Simulation summary

The 119Sn Mössbauer spectrum of Pu2Ni2Sn in P4/mbm was studied in r2SCAN, where its electric field gradient asymmetry η at the tin nucleus equals 0.00.
Within r2SCAN, the lanthanum chromium sulfide La3CrS6 in No. 58 is found to have an electron effective mass of 0.58 m₀.
the barium silver niobium sulfide BaAgNbS4 in No. 11 was studied in r2SCAN+rVV10, where its stiffness coefficient c46 equals -2.4 GPa.
C14H20N6NiS4 in No. 2 was studied in r2SCAN+rVV10, where its energy above the hull (EAH) equals 240 meV/atom, its cohesive energy (E_coh) equals 4.48 eV/atom and its crystal density equals 1.53 g cm⁻³.
Within r2SCAN+rVV10, the cesium samarium copper selenide CsSm2CuSe4 in No. 63 is found to have a principal component of the electric field gradient at the cesium site of -4.08 ×10²¹ V/m², an electric field gradient asymmetry η at the cesium nucleus of 0.44, a size of the Cs NMR quadrupolar coupling C_Q of 0.339 MHz, a Cs NQR frequency ν_NQR (highest line) of 0.071 MHz, a principal component of the electric field gradient at the copper site of -2.66 ×10²¹ V/m² and an electric field gradient asymmetry η at the copper nucleus of 0.67.
Within r2SCAN, HfMo4 in C2/m is found to have a ratio of absorption cross-section to particle volume for a small sphere suspended in water at wavelengths of 400 to 700 nm of 10 μm²/μm³ and a ratio of absorption cross-section to particle volume for a small sphere suspended in water at wavelengths of 700 to 1350 nm of 3.5 μm²/μm³.
Within r2SCAN, the yttrium rhodium germanide Y3Rh4Ge4 in No. 71 is found to have a number of electrons in occupied 4p states per Ge atom of 2.9 and a mean energy of the filled germanium 4p states measured from the Fermi level of -3.39 eV.
the sodium bismuth palladium fluoride NaBiPd2F8 in No. 97 was studied in r2SCAN, where its mean atomic volume equals 13.8 Å³ per atom.